Computed values

[r²SCAN-D4] Mg-ZIF with CH3 at the 2-position and F at the 4- and 5-positions of the linker: bulk modulus B (isotropic strain) = 6.01 GPa, volumetric mass density = 1.01 g/cm^3
[r²SCAN+rVV10] orthorhombic CaLuO4B (Pnma): mean atomic volume = 12.2 A^3/atom
[r2SCAN meta-GGA] rhombohedral SnNiGe (R-3m): mean atomic volume = 17.7 A^3/atom
[DFT-LDA] NaVO2(OH)2 (Fdd2), compare: mixture: volume in the local-density approximation = 10.16 A^3/atom, E_f (LDA) = -2.030 eV per atom
[VASP (PBEsol with hybrid band edges)] GaSb, doped with 10^20.4 cm⁻³ Zn and 10^20.3 cm⁻³ Te, grown at 475 °C with anion share 0.9: log₁₀ of the valence-band hole concentration in cm⁻³ = 19.71, log10 of the compensating charge density in cm⁻³ = 19.65, log10 concentration at the solubility limit (at./cm³) = 20.57, dopant chemical potential relative to saturation = -0.0141 eV
[r2SCAN meta-GGA] calcite-type AlBO3 (R-3c), interstitial H: H binding energy (one added atom) = -3.46 eV, volume occupied by a single inserted H atom = 3.0 Å3, difference in total cell magnetic moment (with minus without one interstitial H atom) = 1 Bohr magnetons
[our DFT code (r²SCAN)] Ga-doped Ge (10^19 cm⁻³) grown at 1200 °C (remark: an upper limit): log10 of the compensating charge density in cm⁻³ = 12
[r²SCAN+rVV10] wurtzite BeTe (P63mc): mean atomic volume = 22.4 A^3/atom